Relaxed structures from a DFT study of these cases:
- tetrakis(dimethylamido)hafnium adsorbed on a full inhibitor layer of benzoic acid (bound by PhCOOH + OH* → C7H5O2* + H2O; 5.0 per nm²) on amorphous HfO2 with 6.7 OH per nm²
- the reaction Hf(NMe2)4 → HfC8H24N4(H)* (in which the surface's O-H bond parts, with what it took from the surface in brackets; Hf(NMe2)4 = tetrakis(dimethylamido)hafnium) at a full inhibitor layer of benzoic acid (bound by PhCOOH + OH* → C7H5O2* + H2O; 5.0 per nm²) on amorphous HfO2 with 6.7 OH per nm²
- the reaction [C7H5O2]* + Hf(NMe2)4 → NMe2* + [C7H5O2]Hf(NMe2)3* (Hf(NMe2)4 = tetrakis(dimethylamido)hafnium) at a full inhibitor layer of benzoic acid (bound by PhCOOH + OH* → C7H5O2* + H2O; 5.0 per nm²) on amorphous HfO2 with 6.7 OH per nm²
- the reaction O-H* + Hf(NMe2)4 → O-Hf(NMe2)3* + HNMe2 (Hf(NMe2)4 = tetrakis(dimethylamido)hafnium) at a full inhibitor layer of benzoic acid (bound by PhCOOH + OH* → C7H5O2* + H2O; 5.0 per nm²) on amorphous HfO2 with 6.7 OH per nm²
- tetrakis(dimethylamido)hafnium adsorbed on a full inhibitor layer of benzoic acid (bound by PhCOOH + OH* → C7H5O2* + H2O; 5.0 per nm²), less one molecule per cell, on amorphous HfO2 with 6.7 OH per nm²
- the reaction Hf(NMe2)4 → HfC8H24N4(H)* (in which the surface's O-H bond parts, with what it took from the surface in brackets; Hf(NMe2)4 = tetrakis(dimethylamido)hafnium) at a full inhibitor layer of benzoic acid (bound by PhCOOH + OH* → C7H5O2* + H2O; 5.0 per nm²), less one molecule per cell, on amorphous HfO2 with 6.7 OH per nm²
- the reaction O-H* + Hf(NMe2)4 → O-Hf(NMe2)3* + HNMe2 (Hf(NMe2)4 = tetrakis(dimethylamido)hafnium) at a full inhibitor layer of benzoic acid (bound by PhCOOH + OH* → C7H5O2* + H2O; 5.0 per nm²), less one molecule per cell, on amorphous HfO2 with 6.7 OH per nm²
- the reaction [C7H5O2]* + Hf(NMe2)4 → NMe2* + [C7H5O2]Hf(NMe2)3* (Hf(NMe2)4 = tetrakis(dimethylamido)hafnium) at a full inhibitor layer of benzoic acid (bound by PhCOOH + OH* → C7H5O2* + H2O; 5.0 per nm²), less one molecule per cell, on amorphous HfO2 with 6.7 OH per nm²

They can include metastable forms and reference structures, such as a clean host or a free molecule. Learned potentials proposed many of the starting structures, and made any amorphous part.

A slab (C35H34Hf28O68), relaxed in r2SCAN+rVV10 with the first 49 atoms held:
165
Lattice="11.0452 0 0 -0.3012 10.8186 0 0 0 32.5" pbc="T T F"
H 3.936 6.808 6
O 4.147 7.473 6.655
H 0.503 1.544 7.021
H 2.618 3.776 7.005
O 1.034 0.885 7.479
O 1.971 3.436 7.627
H 6.892 8.544 7.691
O 1.544 9.102 7.869
O 9.528 8.735 8.066
Hf 3.057 7.979 8.209
H 4.377 10.627 8.22
O 2.018 6.307 8.3
O 4.565 9.685 8.312
O 6.901 8.257 8.61
Hf -0.088 9.996 8.559
O 10.165 4.413 8.75
Hf 2.333 1.742 8.914
O 4.261 1.958 8.916
Hf 1.026 4.792 8.981
H 6.879 6.044 8.958
O 9.872 0.572 9.287
O 6.962 5.309 9.578
O 7.571 2.533 9.751
Hf 8.725 8.243 9.782
O 1.72 0.124 9.932
Hf 5.617 9.168 10.042
O 1.548 3.061 10.13
Hf 8.717 4.309 10.109
O 3.958 7.954 10.117
Hf 5.618 2.347 10.356
O 9.403 6.454 10.389
O 10.53 9.066 10.431
O 5.564 0.263 10.567
Hf 8.797 1.012 10.78
O 7.66 9.826 10.836
O 0.983 5.385 10.872
O 5.046 4.194 10.951
O 6.887 7.56 10.973
O 9.74 2.813 11.216
Hf 6.206 5.764 11.69
O 1.466 8.172 11.661
Hf 0.733 10.249 11.7
Hf -0.152 6.857 11.828
Hf 0.517 3.438 11.92
O 7.726 4.499 11.956
O 4.279 2.079 12.061
O 6.846 1.814 12.203
Hf 3.387 7.977 12.179
O 5.192 9.052 12.168
O 10.034 0.175 12.211
O 1.05 1.505 12.384
O 4.15 6.126 12.382
O 2.852 10.204 12.605
Hf 5.177 0.315 12.686
Hf 3.985 3.956 12.699
O 10.33 5.035 12.651
O 9.372 8.129 12.754
Hf 7.34 8.685 12.79
O 2.038 4.081 13.162
O 5.783 4.256 13.495
O 6.764 6.869 13.454
Hf 7.527 3.179 13.568
O 6.615 10.441 13.625
O 0.483 9.906 13.72
O 0.372 6.925 13.911
Hf 10.773 1.038 13.967
O 8.85 1.694 14.173
O -0.069 3.118 14.24
O 3.006 8.159 14.249
O 4.347 0.482 14.645
O 8.268 4.81 14.598
O 3.801 3.245 14.722
H 5.613 4.916 14.718
Hf 10.284 5.157 14.689
Hf 10.115 8.572 14.697
Hf 2.302 10.183 14.705
O 7.913 8.707 14.899
O 1.578 1.168 15.119
O 6.592 1.954 15.123
Hf 1.812 3.25 15.083
Hf 7.961 0.176 15.243
O 9.626 10.508 15.325
Hf 7.44 6.618 15.417
O 5.643 5.518 15.549
Hf 1.89 7.045 15.475
O 1.16 5.092 15.626
O 9.509 6.853 15.605
Hf 4.854 2.081 15.923
O 0.836 8.623 15.913
O 9.873 4.386 16.739
O 2.984 9.919 16.763
O 3.235 6.619 16.859
O 2.605 2.974 17.027
O 6.162 7.354 17.018
O 8.304 1.239 17.215
O 6.868 10.188 17.154
O 5.354 3.574 17.3
O 7.962 5.457 17.261
H 6.203 8.272 17.318
Hf 4.842 5.684 17.371
O 4.527 0.794 17.515
C 9.098 4.972 17.547
C 3.6 10.51 17.684
C 7.791 0.273 17.839
H 0.994 1.322 17.851
C 2.69 3.383 18.255
H 5.544 3.366 18.258
H 0.541 4.641 18.389
H 2.375 8.265 18.495
O 3.232 4.456 18.569
C 1.258 1.448 18.896
C 9.606 5.197 18.932
C 3.583 9.95 19.049
C -0.088 4.992 19.195
C 7.948 0.154 19.297
C 2.13 2.473 19.276
C 2.87 8.777 19.31
O 5.483 5.694 19.364
H 7.269 8.854 19.351
H 8.393 2.242 19.513
H -0.243 10.62 19.564
H 7.75 5.938 19.684
C 0.737 0.594 19.856
H 5.057 0.732 19.88
O 5.755 3.53 19.894
C 8.78 5.719 19.928
C 7.521 9.736 19.931
C 8.289 1.295 20.028
C 4.222 10.631 20.088
C 5.673 4.724 20.204
C 0.433 5.282 20.448
C 2.484 2.627 20.617
H 1.49 5.134 20.632
C 2.797 8.291 20.605
H 2.238 7.386 20.807
H 3.183 3.408 20.891
C 1.093 0.75 21.191
C 9.292 5.973 21.192
H 5.545 7.216 21.248
C 7.752 9.641 21.295
C 8.486 1.199 21.397
C 4.145 10.138 21.382
C 10.642 5.756 21.453
C 1.969 1.764 21.57
C 5.831 5.129 21.63
C 3.429 8.974 21.641
H 7.683 8.678 21.786
H 0.694 0.07 21.935
H 8.746 2.085 21.964
H 8.64 6.346 21.974
C 5.755 6.469 22.004
C 8.074 10.781 22.027
H 4.635 10.672 22.188
H 6.156 3.118 22.273
H 0.002 5.972 22.436
H 2.26 1.87 22.608
C 6.097 4.153 22.591
H 3.362 8.594 22.654
H 8.248 10.702 23.095
C 5.952 6.831 23.33
H 5.895 7.875 23.618
C 6.298 4.517 23.914
C 6.229 5.858 24.285
H 6.513 3.76 24.657
H 6.391 6.143 25.317

A slab (C35H34Hf28O68), relaxed in r2SCAN+rVV10 with the first 49 atoms held:
165
Lattice="11.0452 0 0 -0.3012 10.8186 0 0 0 32.5" pbc="T T F"
H 3.936 6.808 6
O 4.147 7.473 6.655
H 0.503 1.544 7.021
H 2.618 3.776 7.005
O 1.034 0.885 7.479
O 1.971 3.436 7.627
H 6.892 8.544 7.691
O 1.544 9.102 7.869
O 9.528 8.735 8.066
Hf 3.057 7.979 8.209
H 4.377 10.627 8.22
O 2.018 6.307 8.3
O 4.565 9.685 8.312
O 6.901 8.257 8.61
Hf -0.088 9.996 8.559
O 10.165 4.413 8.75
Hf 2.333 1.742 8.914
O 4.261 1.958 8.916
Hf 1.026 4.792 8.981
H 6.879 6.044 8.958
O 9.872 0.572 9.287
O 6.962 5.309 9.578
O 7.571 2.533 9.751
Hf 8.725 8.243 9.782
O 1.72 0.124 9.932
Hf 5.617 9.168 10.042
O 1.548 3.061 10.13
Hf 8.717 4.309 10.109
O 3.958 7.954 10.117
Hf 5.618 2.347 10.356
O 9.403 6.454 10.389
O 10.53 9.066 10.431
O 5.564 0.263 10.567
Hf 8.797 1.012 10.78
O 7.66 9.826 10.836
O 0.983 5.385 10.872
O 5.046 4.194 10.951
O 6.887 7.56 10.973
O 9.74 2.813 11.216
Hf 6.206 5.764 11.69
O 1.466 8.172 11.661
Hf 0.733 10.249 11.7
Hf -0.152 6.857 11.828
Hf 0.517 3.438 11.92
O 7.726 4.499 11.956
O 4.279 2.079 12.061
O 6.846 1.814 12.203
Hf 3.387 7.977 12.179
O 5.192 9.052 12.168
O 10.04 0.173 12.205
O 1.047 1.507 12.375
O 4.154 6.124 12.393
O 2.866 10.219 12.585
Hf 5.191 0.314 12.674
Hf 3.992 3.946 12.713
O 10.337 5.032 12.659
O 9.363 8.13 12.747
Hf 7.341 8.683 12.79
O 2.048 4.057 13.168
O 5.789 4.219 13.505
O 6.76 6.864 13.453
Hf 7.547 3.184 13.568
O 6.625 10.444 13.609
O 0.499 9.905 13.719
O 0.362 6.936 13.905
Hf 10.78 1.036 13.961
O 8.85 1.683 14.163
O 2.992 8.19 14.245
O -0.077 3.119 14.27
O 4.378 0.515 14.631
O 8.279 4.795 14.601
H 5.604 4.88 14.731
Hf 10.29 5.169 14.699
Hf 10.11 8.57 14.7
Hf 2.327 10.218 14.667
O 3.81 3.252 14.792
O 7.9 8.714 14.911
O 1.597 1.177 15.089
Hf 1.809 3.249 15.106
Hf 7.959 0.172 15.237
O 6.672 1.976 15.221
O 9.633 10.508 15.294
Hf 7.419 6.61 15.415
O 5.625 5.493 15.547
Hf 1.885 7.068 15.482
O 1.175 5.119 15.616
O 9.48 6.852 15.596
Hf 4.897 2.073 15.948
O 0.772 8.584 15.945
O 2.856 10.036 16.741
O 9.893 4.49 16.808
O 3.258 6.732 16.856
O 6.3 10.205 16.878
O 6.17 7.363 17.016
H 5.96 8.311 17.042
O 2.349 2.996 17.108
O 7.884 5.412 17.225
O 8.364 0.573 17.405
O 5.285 3.579 17.361
Hf 4.816 5.718 17.367
O 4.316 0.925 17.579
C 9.059 5.069 17.561
C 3.2 10.769 17.701
C 7.165 10.571 17.76
H 0.081 2.231 17.877
C 2.376 3.611 18.243
H 5.419 3.373 18.317
H 0.511 5.663 18.316
H 1.174 9.137 18.275
O 3.108 4.592 18.473
C 0.271 2.468 18.916
C 9.507 5.475 18.92
C 2.622 10.528 19.034
C 10.849 5.784 19.129
H 5.085 9.457 19.077
C 7.154 10.024 19.125
C 1.538 9.656 19.156
C 1.449 3.119 19.286
O 5.309 5.801 19.382
H 9.242 10.422 19.425
H 9.399 1.785 19.563
C 5.985 9.506 19.676
H 7.544 5.44 19.754
C 10.347 2.204 19.872
C 8.331 10.053 19.879
H 4.229 1.103 20.028
C 8.585 5.644 19.951
C 3.401 0.413 20.144
O 5.501 3.684 20.087
C 5.18 4.86 20.271
C 0.222 6.245 20.368
C 0.921 9.51 20.389
H 1.266 6.484 20.525
H 0.064 8.856 20.482
C 1.682 3.424 20.626
H 3.681 7.044 20.753
H 2.596 3.932 20.899
C 5.974 9.084 20.997
C 10.584 2.51 21.208
C 9.011 6.072 21.199
C 8.321 9.599 21.187
C 2.798 0.233 21.378
C 10.353 6.376 21.408
H 5.058 8.717 21.44
C 1.401 10.202 21.497
C 0.743 3.095 21.588
C 4.579 5.283 21.569
C 3.796 6.434 21.64
C 7.139 9.132 21.752
H 9.236 9.612 21.768
H 9.821 2.304 21.95
H 8.293 6.18 22.004
H 3.162 0.781 22.238
H 10.691 6.714 22.383
H 0.906 10.095 22.456
H 0.933 3.333 22.629
H 5.305 3.561 22.606
C 4.71 4.464 22.69
C 3.143 6.761 22.821
H 7.127 8.792 22.781
H 2.521 7.649 22.861
C 4.072 4.802 23.875
C 3.283 5.947 23.94
H 4.178 4.168 24.747
H 2.773 6.199 24.862

A slab (C43H58Hf29N4O68), relaxed in r2SCAN+rVV10 with the first 49 atoms held:
202
Lattice="11.0452 0 0 -0.3012 10.8186 0 0 0 35" pbc="T T F"
H 3.936 6.808 6
O 4.147 7.473 6.655
H 0.503 1.544 7.021
H 2.618 3.776 7.005
O 1.034 0.885 7.479
O 1.971 3.436 7.627
H 6.892 8.544 7.691
O 1.544 9.102 7.869
O 9.528 8.735 8.066
Hf 3.057 7.979 8.209
H 4.377 10.627 8.22
O 2.018 6.307 8.3
O 4.565 9.685 8.311
O 6.901 8.257 8.61
Hf -0.088 9.996 8.559
O 10.165 4.413 8.75
Hf 2.333 1.742 8.914
O 4.261 1.958 8.916
Hf 1.026 4.792 8.981
H 6.879 6.044 8.958
O 9.872 0.572 9.287
O 6.962 5.309 9.578
O 7.571 2.533 9.751
Hf 8.725 8.243 9.782
O 1.72 0.124 9.932
Hf 5.617 9.168 10.042
O 1.548 3.061 10.13
Hf 8.717 4.309 10.109
O 3.958 7.954 10.117
Hf 5.618 2.347 10.356
O 9.403 6.454 10.389
O 10.53 9.066 10.431
O 5.564 0.263 10.567
Hf 8.797 1.012 10.78
O 7.66 9.826 10.836
O 0.983 5.385 10.872
O 5.046 4.194 10.951
O 6.887 7.56 10.973
O 9.74 2.813 11.216
Hf 6.206 5.764 11.69
O 1.466 8.172 11.661
Hf 0.733 10.249 11.7
Hf -0.152 6.857 11.828
Hf 0.517 3.438 11.92
O 7.726 4.499 11.956
O 4.279 2.079 12.061
O 6.846 1.814 12.203
Hf 3.387 7.977 12.179
O 5.192 9.052 12.168
O 10.033 0.179 12.22
O 1.054 1.502 12.4
O 4.152 6.13 12.396
O 2.859 10.221 12.545
O 10.32 5.029 12.646
Hf 5.207 0.333 12.685
Hf 3.991 3.944 12.71
O 9.372 8.131 12.749
Hf 7.35 8.686 12.783
O 2.04 4.078 13.163
O 6.787 6.863 13.435
O 5.78 4.233 13.511
Hf 7.51 3.184 13.586
O 6.642 10.447 13.623
O 0.495 9.914 13.744
O 0.369 6.921 13.891
Hf 10.767 1.029 13.982
O 8.841 1.689 14.195
O -0.074 3.111 14.242
O 2.985 8.217 14.244
O 4.372 0.549 14.582
O 8.248 4.792 14.626
Hf 2.384 10.269 14.602
O 3.798 3.224 14.733
Hf 10.273 5.15 14.672
Hf 10.104 8.563 14.711
H 5.525 4.981 14.764
O 7.899 8.69 14.906
Hf 1.82 3.257 15.079
O 1.583 1.191 15.157
O 6.633 1.959 15.23
Hf 7.924 0.195 15.26
O 9.6 10.507 15.343
Hf 7.417 6.617 15.394
Hf 1.886 7.04 15.445
O 5.558 5.665 15.495
O 1.137 5.099 15.591
O 9.482 6.827 15.587
O 0.707 8.464 15.988
Hf 4.896 2.236 16.067
O 2.957 9.926 16.636
O 9.868 4.395 16.757
O 3.219 6.519 16.826
O 6.498 10.019 17.006
O 2.609 3.202 17.076
O 6.239 7.32 17.065
H 6.027 8.269 17.086
O 5.328 3.724 17.233
O 7.961 5.43 17.36
Hf 4.855 5.684 17.41
O 8.178 0.823 17.47
H 0.456 2.17 17.535
C 9.161 5.08 17.548
O 4.242 0.883 17.567
C 3.079 10.754 17.574
H 0.663 5.754 17.697
H 0.878 9.215 17.758
C 7.235 10.622 17.858
C 2.545 3.708 18.256
C 0.397 2.526 18.555
C 0.157 5.99 18.624
O 3.354 4.545 18.711
C 1.043 9.808 18.651
C 2.16 10.643 18.724
H 9.533 1.689 18.83
C 9.861 5.625 18.759
H 6.977 8.054 18.815
C 1.426 3.275 19.107
C 7.4 10.125 19.249
C 10.327 2.236 19.312
H 6.297 2.257 19.28
O 4.9 6.665 19.478
H 1.866 6.913 19.505
C 7.238 8.779 19.575
H 10.301 9.157 19.636
H 6.183 3.955 19.727
C 0.832 6.621 19.656
C 0.14 9.78 19.702
C 2.652 0.627 19.843
H 3.482 1.312 19.825
H 8.202 1.232 19.983
C 9.214 5.867 19.966
C 6.312 2.955 20.118
H 8.167 5.595 20.061
C 8.096 0.197 20.243
C 1.353 3.702 20.431
H 5.36 0.573 20.567
C 10.255 2.662 20.631
H 4.36 2.838 20.578
H 7.271 2.886 20.631
H 3.122 8.566 20.572
C 4.896 6.439 20.707
H 2.161 4.304 20.823
C 0.368 10.544 20.84
C 1.779 0.559 20.911
C 0.184 6.846 20.864
C 7.453 8.366 20.88
C 9.906 6.452 21.02
N 5.228 2.641 21.081
H 7.333 7.321 21.126
H 9.389 2.423 21.237
C 0.25 3.387 21.201
O 5.143 5.289 21.208
C 5.275 1.211 21.45
C 3.61 8.458 21.535
C 8.009 10.596 21.544
H 0.702 7.342 21.678
C 4.595 7.494 21.722
H 10.711 10.507 21.664
H 1.931 1.186 21.781
C 7.832 9.26 21.871
H 4.388 0.941 22.013
H 9.406 6.634 21.963
H 6.147 1.041 22.077
H 2.608 5.745 22.097
H 0.183 3.724 22.229
H 8.078 3.996 22.168
H 8.607 0.493 22.305
H 2.394 9.93 22.492
C 3.209 9.233 22.619
H 7.989 8.917 22.888
Hf 5.14 4.025 22.965
C 5.233 7.393 22.964
H 6.035 6.674 23.095
C 8.178 4.174 23.241
C 2.463 5.675 23.172
H 1.491 5.188 23.347
H 8.899 4.995 23.351
H 2.387 6.699 23.561
H 8.64 3.28 23.695
N 6.905 4.502 23.843
N 3.536 4.95 23.815
H 3.301 0.889 23.915
C 3.819 9.101 23.859
C 4.868 8.203 24.021
H 2.699 2.545 24.085
N 4.788 2.387 24.175
H 5.803 0.518 24.291
C 3.469 1.848 24.426
H 6.799 1.953 24.593
C 5.804 1.524 24.739
H 3.484 9.7 24.696
H 5.379 8.117 24.974
C 7.056 4.947 25.21
C 3.341 4.973 25.252
H 7.725 5.818 25.272
H 3.308 1.664 25.501
H 2.333 4.621 25.521
H 6.093 5.238 25.633
H 3.441 5.996 25.647
H 5.654 1.386 25.823
H 4.062 4.329 25.756
H 7.483 4.162 25.853

A slab (C43H58Hf29N4O68), relaxed in r2SCAN+rVV10 with the first 49 atoms held:
202
Lattice="11.0452 0 0 -0.3012 10.8186 0 0 0 35" pbc="T T F"
H 3.936 6.808 6
O 4.147 7.473 6.655
H 0.503 1.544 7.021
H 2.618 3.776 7.005
O 1.034 0.885 7.479
O 1.971 3.436 7.627
H 6.892 8.544 7.691
O 1.544 9.102 7.869
O 9.528 8.735 8.066
Hf 3.057 7.979 8.209
H 4.377 10.627 8.22
O 2.018 6.307 8.3
O 4.565 9.685 8.311
O 6.901 8.257 8.61
Hf -0.088 9.996 8.559
O 10.165 4.413 8.75
Hf 2.333 1.742 8.914
O 4.261 1.958 8.916
Hf 1.026 4.792 8.981
H 6.879 6.044 8.958
O 9.872 0.572 9.287
O 6.962 5.309 9.578
O 7.571 2.533 9.751
Hf 8.725 8.243 9.782
O 1.72 0.124 9.932
Hf 5.617 9.168 10.042
O 1.548 3.061 10.13
Hf 8.717 4.309 10.109
O 3.958 7.954 10.117
Hf 5.618 2.347 10.356
O 9.403 6.454 10.389
O 10.53 9.066 10.431
O 5.564 0.263 10.567
Hf 8.797 1.012 10.78
O 7.66 9.826 10.836
O 0.983 5.385 10.872
O 5.046 4.194 10.951
O 6.887 7.56 10.973
O 9.74 2.813 11.216
Hf 6.206 5.764 11.69
O 1.466 8.172 11.661
Hf 0.733 10.249 11.7
Hf -0.152 6.857 11.828
Hf 0.517 3.438 11.92
O 7.726 4.499 11.956
O 4.279 2.079 12.061
O 6.846 1.814 12.203
Hf 3.387 7.977 12.179
O 5.192 9.052 12.168
O 10.045 0.174 12.21
O 1.061 1.503 12.395
O 4.15 6.127 12.393
O 10.328 5.03 12.641
O 2.866 10.216 12.551
Hf 5.207 0.329 12.679
Hf 3.987 3.942 12.716
O 9.37 8.125 12.761
Hf 7.352 8.693 12.776
O 2.036 4.083 13.176
O 6.759 6.879 13.426
O 5.773 4.226 13.527
Hf 7.516 3.187 13.583
O 6.648 10.449 13.599
O 0.509 9.902 13.742
O 0.362 6.921 13.91
Hf 10.782 1.03 13.975
O 8.854 1.685 14.172
O -0.073 3.117 14.248
O 2.982 8.205 14.261
O 8.249 4.84 14.541
O 4.384 0.537 14.587
Hf 2.382 10.255 14.607
Hf 10.267 5.16 14.666
Hf 10.113 8.542 14.725
O 3.784 3.214 14.75
H 5.48 5.022 14.755
O 7.883 8.703 14.917
O 1.59 1.19 15.148
Hf 1.809 3.258 15.105
Hf 7.949 0.184 15.234
O 6.679 1.969 15.237
O 9.625 10.494 15.307
Hf 7.382 6.629 15.373
O 5.486 5.722 15.473
Hf 1.916 7.028 15.506
O 1.122 5.111 15.632
O 9.451 6.824 15.618
Hf 4.916 2.189 16.024
O 0.717 8.451 16.014
O 9.726 4.33 16.691
O 2.904 9.987 16.676
O 3.26 6.572 16.91
O 6.234 10.272 16.898
O 2.461 3.198 17.129
O 7.689 5.19 17.109
O 6.291 7.329 17.143
H 5.951 8.234 17.087
O 5.272 3.684 17.21
O 8.329 0.594 17.425
C 8.908 4.982 17.397
Hf 4.906 5.628 17.422
C 3.315 0.027 17.587
O 4.171 0.967 17.577
H 0.227 2.326 17.616
H 0.75 9.443 17.695
H 0.356 5.772 17.799
C 7.038 10.712 17.787
C 2.428 3.751 18.285
C 0.185 2.729 18.619
C 9.427 5.658 18.607
C 10.757 6.049 18.625
C 0.91 10.03 18.595
O 3.284 4.556 18.711
C 2.077 10.782 18.727
H 9.2 2.154 18.889
H 4.833 9.689 19.026
C 1.27 3.422 19.148
C 6.84 10.428 19.226
C 10.066 2.605 19.356
H 10.108 9.474 19.5
H 7.547 5.721 19.601
O 5.36 6.011 19.581
C -0.034 10.059 19.607
H 9.094 0.308 19.718
C 8.584 6.006 19.655
C 0.195 6.783 19.689
H 1.227 7.084 19.664
H 3.258 7.347 19.651
C 5.634 9.933 19.715
C 2.601 0.723 19.873
H 3.492 1.336 19.917
H 5.518 1.929 19.998
H 6.253 3.534 20.139
C 7.873 10.729 20.114
C 1.204 3.926 20.448
C 5.976 2.639 20.692
C 10.007 3.099 20.652
C 9.083 6.699 20.747
C 3.281 7.517 20.723
H 1.609 8.839 20.727
H 2.035 4.516 20.82
C 5.315 6.097 20.822
C 10.417 7.092 20.764
C 0.196 10.806 20.759
C 1.673 0.713 20.902
H 6.864 2.177 21.124
C 5.459 9.798 21.084
H 9.084 3.01 21.212
C 0.065 3.738 21.212
C 2.36 8.354 21.328
H 4.235 3.428 21.364
C 4.275 6.916 21.488
H 4.501 9.5 21.476
C 7.716 10.524 21.476
H 10.806 0.004 21.554
O 6.165 5.507 21.588
H 8.431 6.94 21.574
H 10.807 7.648 21.611
H 4.181 1.037 21.829
H 1.836 1.305 21.794
N 5.05 2.991 21.799
C 6.499 10.071 21.963
H 0.013 4.147 22.216
H 8.526 10.746 22.162
C 4.603 1.777 22.509
C 2.398 8.587 22.697
C 4.314 7.156 22.866
H 7.015 7.529 22.941
H 5.471 1.332 22.991
H 2.994 4.235 23.033
H 6.347 9.94 23.029
H 1.672 9.255 23.147
H 3.872 2.041 23.27
H 9.018 3.874 23.279
H 9.123 2.105 23.359
Hf 6.116 4.447 23.399
H 5.097 6.746 23.491
C 3.377 7.977 23.472
H 8.54 7.54 23.836
C 8.749 3 23.879
C 7.463 7.315 23.91
N 7.318 2.953 24.096
C 3.072 4.326 24.119
N 7.236 5.944 24.312
H 2.566 5.264 24.394
H 3.428 8.154 24.541
H 7.239 0.905 24.635
H 2.497 3.5 24.568
N 4.45 4.315 24.56
H 7.04 8.027 24.64
H 9.293 3.076 24.834
C 6.966 1.9 25.022
H 5.893 1.903 25.224
H 8.99 5.931 25.496
C 7.912 5.714 25.576
H 7.803 4.678 25.901
H 7.494 2.022 25.983
C 4.534 4.511 25.994
H 5.572 4.48 26.334
H 4.111 5.481 26.299
H 7.514 6.364 26.372
H 3.982 3.726 26.535
